compound	system	method	remark	principal ⁴⁷Ti hyperfine value (smallest in size) [MHz]	principal ⁴⁷Ti hyperfine value (middle in size) [MHz]	principal ⁴⁷Ti hyperfine value (largest in size) [MHz]	core-polarization part of the isotropic ⁴⁷Ti hyperfine coupling [MHz]
rutile O<sub>2</sub>Ti	Os on the Ti site (Os<sub>Ti</sub>), charge +3, spin 1/2, about D2h symmetry, nucleus: Ti with 6 O at 1.85 to 2.07 Å, 3.07 Å from the atom with the most spin, mean of 2 alike	HSE06	hardly checked against measurements for such a metal	-10.1	-11.3	-15.6	0.30